crystal  symmetry  case  method  remark  result
ordered Sn0.25Ge0.75  Pmm2, No. 25  -  hybrid DFT (HSE06)  -  calculated energy gap between occupied and unoccupied states 0.000 eV
InVO4-V  -  Al_V, 1 in every 4 substituted  HISS  -  calculated energy gap between occupied and unoccupied states 3.010 eV; total spin moment ms of the cell 2 Bohr magnetons; largest local spin magnetic moment μ_spin 0.846 Bohr magnetons
ordered In0.8Ga0.2P0.4Sb0.6  P1, No. 1  -  r2SCAN+D4+SOC  -  calculated energy gap between occupied and unoccupied states 0.032 eV
ordered Si0.5Ge0.25Sn0.25  Fmm2, No. 42  Co_Si, 1 in every 16 substituted  MS1  -  calculated energy gap between occupied and unoccupied states 0.000 eV
In5GaP4Sb2  P3m1, No. 156  neutral Va_In (site 5 of 5), cell size N_atoms = 36  hybrid DFT (HSE06)  -  calculated energy gap between occupied and unoccupied states 0.000 eV
wurtzite InAs  P63mc, No. 186  Al_In, 1 in every 18 substituted  DFT (LDA)  -  calculated energy gap between occupied and unoccupied states 0.000 eV
ordered In0.375Ga0.625P0.625As0.375  Pmm2, No. 25  neutral Va_In (next to 2 As and 2 P), cell size N_atoms = 32  DFT-PBEsol  -  calculated energy gap between occupied and unoccupied states 0.000 eV
ordered Sn0.125Si0.875  P2/m, No. 10  As_Si (site 5 of 7), 1 in every 28 substituted  DFT-PBEsol  -  calculated energy gap between occupied and unoccupied states 0.000 eV
Pb4Sn3S7 (lead tin sulfide)  R3m, No. 160  Bi_Pb (site 2 of 4), 25% Bi doping  DFT-PBEsol  -  calculated energy gap between occupied and unoccupied states 0.000 eV
RbAgPtF6 (rubidium silver platinum fluoride)  P312, No. 149  O_F, 16.7% O doping  hybrid DFT (HSE06)  -  calculated energy gap between occupied and unoccupied states 2.131 eV; total spin moment ms of the cell 1 Bohr magnetons; largest local spin magnetic moment μ_spin 0.477 Bohr magnetons
RbICl  P-1, No. 2  Ca_Rb, 1 in every 10 substituted  hybrid DFT (HSE06)  -  calculated energy gap between occupied and unoccupied states 1.569 eV; total spin moment ms of the cell 1 Bohr magnetons; largest local spin magnetic moment μ_spin 0.379 Bohr magnetons
ordered InAs0.875Sb0.125  R3, No. 146  -  hybrid DFT (HSE06)  -  calculated energy gap between occupied and unoccupied states 0.026 eV
TaNb7As3P5  C2  neutral P vacancy (site 3 of 3), 32-atom cell  hybrid DFT (HSE06)  -  calculated energy gap between occupied and unoccupied states 0.000 eV
tetragonal perovskite SnTiO3  -  Cu_Sn, 1 in every 8 substituted  DFT-PBEsol  -  calculated energy gap between occupied and unoccupied states 0.151 eV
M-carbon (C)  C2/m  neutral C vacancy (site 4 of 4), 32-atom cell  PBEsol0  -  calculated energy gap between occupied and unoccupied states 2.205 eV; total spin moment ms of the cell 2 Bohr magnetons; largest local spin magnetic moment μ_spin 0.442 Bohr magnetons
CdGa13N4P10  C2, No. 5  -  AM05  -  calculated energy gap between occupied and unoccupied states 0.000 eV
Ag2HgGeTe4  I-4, No. 82  Al_Hg, 1 in every 4 substituted  DFT-PBEsol  -  calculated energy gap between occupied and unoccupied states 0.000 eV; calculated maximum bandgap in the neighbourhood of the Fermi energy 0.202 eV
LiTl2SbCl6  C2/m  Ti substituting for Sb, 1 in 4  DFT-PBEsol  -  calculated energy gap between occupied and unoccupied states 0.138 eV
HfBr2I2  P2/c, No. 13  neutral Va_Br, cell size N_atoms = 30  DSH  -  calculated energy gap between occupied and unoccupied states 2.269 eV; total spin moment ms of the cell 1 Bohr magnetons; largest local spin magnetic moment μ_spin 0.287 Bohr magnetons
In4Se3S  R3m  Sn substituting for In (site 1 of 4), 1 in 16  HSE06+D3(BJ)  -  calculated energy gap between occupied and unoccupied states 0.000 eV
Mg3MoO6 (magnesium molybdenum oxide)  R3, No. 146  neutral Va_Mo, cell size N_atoms = 70  hybrid DFT (HSE06)  -  calculated energy gap between occupied and unoccupied states 1.941 eV; total spin moment ms of the cell 6 Bohr magnetons; largest local spin magnetic moment μ_spin 0.829 Bohr magnetons
MgAg2SnTe4  I-42m  -  N12  -  calculated energy gap between occupied and unoccupied states 0.083 eV
Sn3Ge11Si2  P3m1  neutral Sn vacancy (site 2 of 3), 48-atom cell  DFT (r2SCAN)  doubtful: the moment doesn't fit the electron count, so bands are partly filled on this k-mesh  calculated energy gap between occupied and unoccupied states 0.000 eV
SiGe  P-6m2  -  GFN1-xTB (tight binding)  -  calculated energy gap between occupied and unoccupied states 0.065 eV
ordered W0.5Mo0.5SSe  P3m1, No. 156  Sb_Se (next to 3 Mo), 1 in every 8 substituted  DD-r2SCANH  -  calculated energy gap between occupied and unoccupied states 0.000 eV
CuSiO3  Pmma  Fe substituting for Cu, 1 in 8  r2SCANh  not the ground state  calculated energy gap between occupied and unoccupied states 1.041 eV; total spin moment ms of the cell 11 Bohr magnetons; largest local spin magnetic moment μ_spin 3.679 Bohr magnetons
cubic Mg2Ge  -  Re_Mg, 1 in every 16 substituted  vdW-DF-C09  doubtful: the moment doesn't fit the electron count, so bands are partly filled on this k-mesh  calculated energy gap between occupied and unoccupied states 0.000 eV
Cs2NaTbCl6 (cesium sodium terbium chloride)  Fm-3m, No. 225  -  HSEsol  -  calculated energy gap between occupied and unoccupied states 6.202 eV; largest local spin magnetic moment μ_spin 5.963 Bohr magnetons
In6GaPAs6  R3m, No. 160  -  DFT (r2SCAN)  -  calculated energy gap between occupied and unoccupied states 0.031 eV
Sr2TeBr2  R-3m, No. 166  neutral H_i, cell size N_atoms = 35  ωB97X  -  calculated energy gap between occupied and unoccupied states 6.240 eV; total spin moment ms of the cell 1 Bohr magnetons; largest local spin magnetic moment μ_spin 0.310 Bohr magnetons
LaAsP  P21/c, No. 14  -  r2SCAN+SOC  -  calculated energy gap between occupied and unoccupied states 0.187 eV
ordered Hf0.25Ti0.75Zn  P4/mmm, No. 123  neutral Hf_Ti (site 1 of 2), cell size N_atoms = 32  DFT (LDA)  -  calculated energy gap between occupied and unoccupied states 0.000 eV